Simulation summary

formula & symmetry & system & theory & result \\
\hline
NaInSi$_{2}$O$_{6}$ clinopyroxene & - & (0 0 1) slab, 7.7 Å film & HSE06 & ⟨d$_{NN}$⟩ 1.721 Å; vertical distance between the film's topmost and bottommost nuclei 7.647 Å; minimum interatomic distance 1.551 Å \\
W$_{4}$MoS$_{6}$Te$_{4}$ & No. 8 & 2D slab, 1 layer & r2SCAN+D3(BJ) & ⟨d$_{NN}$⟩ 2.483 Å; thickness d from the bottommost to the topmost atom 4.038 Å; unit-cell edge length a 3.313 Å; b 28.47 Å \\
LaMoO$_{4}$ & No. 15 & (0 1 0) slab, 5.7 Å film & r²SCAN & ⟨d$_{NN}$⟩ 1.909 Å; vertical distance between the film's topmost and bottommost nuclei 4.752 Å; minimum interatomic distance 1.794 Å \\
V$_{8}$Mo & No. 139 & (1 0 1) slab, 5.6 Å film & r²SCAN & ⟨d$_{NN}$⟩ 2.442 Å; vertical distance between the film's topmost and bottommost nuclei 4.386 Å; minimum interatomic distance 2.420 Å \\
PtAgCu2 & R-3m & (11-20) surface, 5.4 Å film & r²SCAN & ⟨d$_{NN}$⟩ 2.553 Å; vertical distance between the film's topmost and bottommost nuclei 4.230 Å; minimum interatomic distance 2.460 Å \\
Ba$_{2}$CdBi$_{2}$ & No. 36 & (1 0 0) slab, 7.5 Å film & HSE06 & ⟨d$_{NN}$⟩ 3.137 Å; vertical distance between the film's topmost and bottommost nuclei 5.478 Å; minimum interatomic distance 2.870 Å \\
Ag$_{7}$Cu$_{3}$ & No. 99 & (1 1 0) slab, 4.0 Å film & r²SCAN & ⟨d$_{NN}$⟩ 2.601 Å; vertical distance between the film's topmost and bottommost nuclei 3.297 Å; minimum interatomic distance 2.319 Å \\
Zr2ZnIn & I4/mmm & (100) surface, 4.3 Å film & r²SCAN & ⟨d$_{NN}$⟩ 2.834 Å; vertical distance between the film's topmost and bottommost nuclei 2.592 Å; minimum interatomic distance 2.793 Å \\